## gaseous ZnH(OtBu), name: (tert-butoxo)hydridozinc
ωB97M-V//ωB97X-D3(BJ) results
remark: not checked against measurements; the ion is at best metastable
electron affinity E(optimized neutral) − E(optimized anion): -0.12 eV
anion vertical detachment energy: 0.97 eV

## the aqueous cleavage of the Si-Si bond of Si(GeH3)(SiH3)(OH)-SiH3 (a cluster model of SiGe) by HF2⁻, 3 further explicit waters, etchant at 1 mol/L, associative path
ωB97M-V/SMD//B3LYP-D4 results
remark: this method missed its lab check; the change with temperature is unreliable; rough, as its top isn't a saddle
ΔG‡ at 80 °C (maximum rise in G from the reactants or any prior minimum): 81.1 kJ mol⁻¹
per-bond log10 TST rate (rate in s⁻¹) for 1 M etchant at T = 80 °C: 0.9

## gaseous Ti(OMe)2, name: dimethoxotitanium
PBE0-D3(BJ)//ωB97X-D3(BJ) results
remark: the singlet is spin-contaminated, so the true gap is probably about twice this
ΔE_elec(singlet − triplet): 0.47 eV

## Ca-doped antipolar orthorhombic Pbca HfO2 with 3.12% Ca on the cation sites and 1.56% charge-compensating O vacancies on the O sites, in-plane cell vectors of the polar phase's (001) plane scaled by -2% biaxial strain, own orientation of lowest energy, one special quasi-random Hf31CaO63 cell
DFT (LDA) results
remark: not checked against measurements
theoretical E_gap (counting any defect levels): 3.8 eV

## pseudomorphic Fe on Re(0001), 3 monolayers
r2SCAN+rVV10 results
surface work function: 4.46 eV
nearest-neighbour distance between first-layer atoms and substrate Re atoms: 2.64 Å
Bader atomic charge averaged over the first layer: 0.13 e
abs(ms) per atom in the topmost layer, Hirshfeld partitioning: 3.09 μB
d-band center of the topmost atomic layer (EF = 0): -1.29 eV

## a-Al2O3 with a surface OH coverage of 7.2 per nm², reaction [C2F3O2]* + MoO2Cl2 → Cl* + [C2F3O2]MoO2Cl* at a full inhibitor layer of CF3COOH (bound by CF3COOH + OH* → C2O2F3* + H2O; 3.6 per nm²), 1.11 nm² supercell
rev-vdW-DF2//r2SCAN+rVV10 results
remark: not checked against measurements; a chelated product may be lower; one patch of a glass that a learned potential made; other bonds change too; the slab has a lower form
reaction energy before product desorption, relative to the separated reactants: 0.51 eV

## Si–N bond cleavage by aqueous H2F3⁻ in the silicon nitride cluster model Si(NHSiH3)2F-NHSiH3, 3 added explicit waters, c(etchant) = 1 mol/L, along the associative path
PBE0-D3(BJ)/SMD//B3LYP-D4 results
remark: this method missed its lab check; ωB97M-V's Si-N barriers are far below those from measured etch rates
ΔG‡ at 25 °C (maximum rise in G from the reactants or any prior minimum): 49.1 kJ mol⁻¹
per-bond log10 TST rate (rate in s⁻¹) for 1 M etchant at T = 25 °C: 4.2

## wurtzite CoO(0001) with 5.7 bridging OH per nm² (a model of native cobalt oxide), reaction [C6H5N]H* + HfCl4 → [C6H5N]HfCl3* + HCl at a full inhibitor layer of aniline (bound by aniline + OH* → C6H6N* + H2O; 3.6 per nm²), cell footprint 1.40 nm², gas pressure set to 10 Pa
transition-state theory on r2SCAN+rVV10 results
remark: not checked against measurements; from a constrained structure, not a true saddle; other bonds change too; the products lie above the transition state; with estimated vibrations
log10 of the site-normalised net rate (s⁻¹) at 150 °C, parallel reactions not considered: -31.0
log10 of the site-normalised net rate (s⁻¹) at 250 °C, parallel reactions not considered: -22.0
log10 of the site-normalised net rate (s⁻¹) at 350 °C, parallel reactions not considered: -16.0

## 2×1 reconstruction of the clean Si(001) surface, reaction Si2H6(g) → Si2H5* + H* (dissociative adsorption; Si2H5 goes to the Sb atom and H to the Si atom) at the two atoms of one dimer (bare Si and bare Sb), 2.36 nm² surface cell
HSE06-D3(BJ)//r2SCAN+rVV10 results
remark: r2SCAN+rVV10 missed its lab check on barriers; the saddle covers only part of the step
Ea (relative to the adsorbed state): 0.40 eV
relative energy of the transition state (zero = separated reactants): -0.43 eV

## HfO2:La,W (6.25 and 3.12 cat%, respectively) in the monoclinic P21/c phase, fully relaxed Hf29La2WO64 supercell, one special quasi-random structure
DFT-PBEsol results
remark: not checked against measurements
total energy difference with respect to the polar Pca2_1 polymorph: -38.8 meV per formula unit

## gas-phase dissociative ionization e⁻ + AlMe(tBu) → Al(tBu)⁺ + CH3 + 2 e⁻
r2SCAN-D4//ωB97X-D3(BJ) results
remark: not checked against measurements
minimum energy thermochemically required for the reaction at 0 K: 8.81 eV

## rutile platinum(IV) oxide, r²SCAN geometry
r2SCAN+SOC + Boltzmann transport with a constant mean free path results
remark: the same calculation in r2SCAN missed its lab check; it has a gap, or nearly one, in some functional, so may be no metal; the lattice has imaginary phonons at 295 K in one or more functionals
Hall carrier density at 295 K from the absolute value of the average Hall coefficient: 0.350 ×10²² cm⁻³
Hall mobility at 295 K normalized to a 1 nm mean free path: 3.42 cm²/(V s)